Calculated properties

clean TiN(100), (ethylcyclopentadienyl)(pyrrolyl)ruthenium adsorbed on a full inhibitor layer of acetylacetone (enol) (bound by Hacac → C5H7O2* + ½ H2; 3.4 per nm²), less one molecule per cell,, slab cell with a surface area of 1.78 nm²
functional: transition-state theory on r²SCAN+rVV10
remark: not checked against measurements; with estimated vibrations
activation energy of non-dissociative desorption at 250 °C (Arrhenius): 0.57 eV
log10 of the pre-exponential factor for molecular desorption in s⁻¹ at 250 °C: 18.0
log10(k_des/s⁻¹) for molecular desorption at 150 °C: 11.1
log10(k_des/s⁻¹) for molecular desorption at 250 °C: 12.4

Cu(100) carrying one Cl per two surface atoms in fourfold hollows, c(2×2) ordered, RuO4 adsorbed, slab cell with a surface area of 1.01 nm²
functional: transition-state theory on r²SCAN+rVV10
remark: not checked against measurements
activation energy of non-dissociative desorption at 250 °C (Arrhenius): 0.25 eV
log10 of the pre-exponential factor for molecular desorption in s⁻¹ at 250 °C: 14.8
log10(k_des/s⁻¹) for molecular desorption at 150 °C: 11.8
log10(k_des/s⁻¹) for molecular desorption at 250 °C: 12.4
log10(k_des/s⁻¹) for molecular desorption at 350 °C: 12.8
log10(k_des/s⁻¹) for molecular desorption at 450 °C: 13.1